CaZrIr4 (F-43m), 1 + 1 superlattice; optB88-vdW; density of states N(E) averaged over approximately E_F ± 0.4 eV 0.664 states/eV per atom
Ni2PtCoFe2Pd2 (#47), 2/2 SL; revPBE; density of states N(E) averaged over approximately E_F ± 0.4 eV 0.849 states/eV per atom; spin polarization near the Fermi level -57.10 %; maximum atom-resolved spin moment 3.197 Bohr magnetons
Pd2LaSb2 (#129); optB88-vdW; density of states N(E) averaged over approximately E_F ± 0.4 eV 0.411 states/eV per atom
AlCuAg (#107); AM05; density of states N(E) averaged over approximately E_F ± 0.4 eV 0.238 states/eV per atom
Mn3Fe3Ge2 (P-6m2); DFT-LDA; density of states N(E) averaged over approximately E_F ± 0.4 eV 1.133 states/eV per atom; spin polarization near the Fermi level 5.45 %; maximum atom-resolved spin moment 1.564 Bohr magnetons
SnZrS2TeSe (#156), 2/2 SL; DFT-LDA; density of states N(E) averaged over approximately E_F ± 0.4 eV 0.208 states/eV per atom
Pd2GeSi (#26); DFT-LDA; density of states N(E) averaged over approximately E_F ± 0.4 eV 0.279 states/eV per atom
Pd2SrAsP (#107); DFT (PBE); density of states N(E) averaged over approximately E_F ± 0.4 eV 0.425 states/eV per atom
BaSrPt2As2 (P-3m1); SCAN; density of states N(E) averaged over approximately E_F ± 0.4 eV 0.539 states/eV per atom
WMoHf2N4 (#187), 1/1 SL; DFT (PBE); density of states N(E) averaged over approximately E_F ± 0.4 eV 0.448 states/eV per atom
Pd (Fm-3m); PBE+SOC (remark: doubtful); density of states N(E) averaged over approximately E_F ± 0.4 eV 1.653 states/eV per atom
ZrHfCN (#12), 1/1 SL; DFT (PBE); density of states N(E) averaged over approximately E_F ± 0.4 eV 0.247 states/eV per atom
HgCdO2 (#123), 1/1 SL; DFT (PBEsol) (remark: doubtful: the average over energy may be far from the value at the Fermi level itself, and can even change the other way); density of states N(E) averaged over approximately E_F ± 0.4 eV 0.129 states/eV per atom
Al2Co4TiTa (#123), 1/1 SL; DFT (PBE); density of states N(E) averaged over approximately E_F ± 0.4 eV 0.760 states/eV per atom
rhombohedral trinickel diselenide; DFT (PBE); density of states N(E) averaged over approximately E_F ± 0.4 eV 0.487 states/eV per atom
PdRu (#166), 1/1 SL; DFT (r2SCAN); density of states N(E) averaged over approximately E_F ± 0.4 eV 1.321 states/eV per atom; direction-averaged Drude plasma frequency 7.439 eV; intraband plasma frequency ω_p (E ∥ ab) 7.398 eV; c-axis Drude plasma frequency 7.520 eV; product of resistivity and electron mean free path, averaged over directions 4.868 10⁻¹⁶ Ω m²; (ρλ)_ab 5.056 10⁻¹⁶ Ω m²
Hf2S2TeSe (P3m1); DFT (PBEsol); density of states N(E) averaged over approximately E_F ± 0.4 eV 0.168 states/eV per atom
ZnAuY (#107); DFT (PBE) (remark: doubtful); density of states N(E) averaged over approximately E_F ± 0.4 eV 0.470 states/eV per atom
WTaSi2C4 (#17), 2/2 SL; DFT (PBEsol); density of states N(E) averaged over approximately E_F ± 0.4 eV 0.535 states/eV per atom
Ti4CN (#119); DFT (PBEsol); density of states N(E) averaged over approximately E_F ± 0.4 eV 0.587 states/eV per atom
Zr3O (#182); revPBE; density of states N(E) averaged over approximately E_F ± 0.4 eV 0.681 states/eV per atom
PtPdSr (#115), 2/2 SL; vdW-DF2; density of states N(E) averaged over approximately E_F ± 0.4 eV 0.497 states/eV per atom
Ni7Sn2Si2 (P3m1), 4 + 4 superlattice; DFT (PBE); density of states N(E) averaged over approximately E_F ± 0.4 eV 0.575 states/eV per atom
W2Ta2S3Te3Se2 (P3m1); PBE+rVV10L; density of states N(E) averaged over approximately E_F ± 0.4 eV 0.494 states/eV per atom